Calculated properties

adsorbed CH3CHI on Rh(111) with preadsorbed CH2CHCH2 at 3.0 per nm², in-plane cell area 1.01 nm²; rev-vdW-DF2 (remark: the layer rearranges into a higher form than its reference, and a lower one may exist; an adsorbed state may be short-lived); total net Bader charge summed over the adsorbate atoms -0.01 e; work function change upon adsorption, ΔΦ -0.22 eV; harmonic ν_max of the adsorbate 2986 1/cm
SiMe4 adsorbed on a free monolayer of WSe2, coverage 0.66 per nm², intact; r²SCAN+rVV10; q_ads (Bader, net) -0.01 e; vacuum level shift ΔE_vac due to adsorption -0.05 eV
Co(CO)3(NO) on Al/Co-terminated CoAl(110) with 4.4 preadsorbed H atoms/nm², in-plane cell area 0.91 nm²; rev-vdW-DF2; total net Bader charge summed over the adsorbate atoms -2.08 e; work function change upon adsorption, ΔΦ 0.56 eV; harmonic ν_max of the adsorbate 2047 1/cm
SiH2I2 adsorbed on Si-terminated PtSi(011) (axes b < a < c) precovered with 3.8 CH3 per nm², in-plane cell area 1.58 nm²; rev-vdW-DF2; total net Bader charge summed over the adsorbate atoms 0.00 e; work function change upon adsorption, ΔΦ 0.06 eV; harmonic ν_max of the adsorbate 2179 1/cm
Ru(dmbd)(CO)3 adsorbed on Al-terminated RuAl(100) precovered with 16.1 H per nm², 1.61 nm² cell, dmbd: 2,3-dimethylbutadiene; rev-vdW-DF2; total net Bader charge summed over the adsorbate atoms -1.54 e; work function change upon adsorption, ΔΦ -1.01 eV; harmonic ν_max of the adsorbate 3147 1/cm
RuCp2 adsorbed on fluorinated bixbyite In2O3(111), with 10.1 F per nm², molecularly adsorbed at 0.56 per nm²; r²SCAN+rVV10 (remark: the gap nearly closes, so it's sensitive to the cell and method; one of several forms of this termination); q_ads (Bader, net) 0.19 e; vacuum level shift ΔE_vac due to adsorption -0.82 eV
SiH2I2 on Co/Si-terminated CoSi(100) with 5.1 preadsorbed I atoms/nm², in-plane cell area 1.17 nm²; rev-vdW-DF2 (remark: it may split as it lands; the search may have missed a lower arrangement of the layer); total net Bader charge summed over the adsorbate atoms -0.01 e; work function change upon adsorption, ΔΦ 0.17 eV; harmonic ν_max of the adsorbate 2202 1/cm
Ni(EtCp)2 adsorbed on Ni/Si-terminated NiSi(111) precovered with 3.9 I per nm², in-plane cell area 1.54 nm²; rev-vdW-DF2; total net Bader charge summed over the adsorbate atoms -0.85 e; work function change upon adsorption, ΔΦ -0.43 eV; harmonic ν_max of the adsorbate 3154 1/cm
CH3O adsorbed on Ru(10-15) precovered with 1.2 dmbd per nm², 1.69 nm² cell, dmbd: 2,3-dimethylbutadiene; rev-vdW-DF2; total net Bader charge summed over the adsorbate atoms -0.51 e; work function change upon adsorption, ΔΦ -0.07 eV; harmonic ν_max of the adsorbate 2972 1/cm
CH3OH adsorbed on Ir(111) precovered with 2.5 Me-amd per nm², 1.61 nm² cell, Me-amd: N,N'-dimethylacetamidinate; rev-vdW-DF2; total net Bader charge summed over the adsorbate atoms -0.08 e; work function change upon adsorption, ΔΦ 0.12 eV; harmonic ν_max of the adsorbate 3324 1/cm
N2H4 on fluorinated rutile SnO2(110) (4.7 terminal F and 4.7 bridging F per nm²), molecularly adsorbed at 0.78 per nm²; r²SCAN+rVV10; q_ads (Bader, net) 0.37 e; vacuum level shift ΔE_vac due to adsorption -0.76 eV
Ta(CH3)3Cl2(ads) on Al3Ta(110) (Al-term., 5.0 C2H5/nm² preadsorbed), in-plane cell area 1.4 nm²; rev-vdW-DF2; total net Bader charge summed over the adsorbate atoms 0.00 e; work function change upon adsorption, ΔΦ 0.01 eV; harmonic ν_max of the adsorbate 3036 1/cm
SiBr2CH3 adsorbed on Si-terminated Mo5Si3(110); rev-vdW-DF2; total net Bader charge summed over the adsorbate atoms -0.30 e; work-function difference between the surface with and without the adsorbate, one adsorbate per 1.01 nm² -0.04 eV; harmonic ν_max of the adsorbate 3024 1/cm
IrCl on IrSi(011) (axes b < a < c), Si termination, precovered with 2.5 Cl per nm², in-plane cell area 1.57 nm²; rev-vdW-DF2; total net Bader charge summed over the adsorbate atoms -0.86 e; work function change upon adsorption, ΔΦ 0.11 eV; harmonic ν_max of the adsorbate 356 1/cm
PH3 adsorbed on GaN(10-10) whose surface Ga and N atoms each bind a single F and a single H, respectively, molecularly adsorbed at 1.01 per nm²; r²SCAN+rVV10; q_ads (Bader, net) 0.06 e; vacuum level shift ΔE_vac due to adsorption -0.47 eV
SiH3CH3 adsorbed on the I-precovered Si-terminated C54-TiSi2(111) surface (5.9 I/nm²), in-plane cell area 1.36 nm²; rev-vdW-DF2 (remark: the layer has a lower arrangement that the search missed); total net Bader charge summed over the adsorbate atoms -0.02 e; work function change upon adsorption, ΔΦ -0.09 eV; harmonic ν_max of the adsorbate 3024 1/cm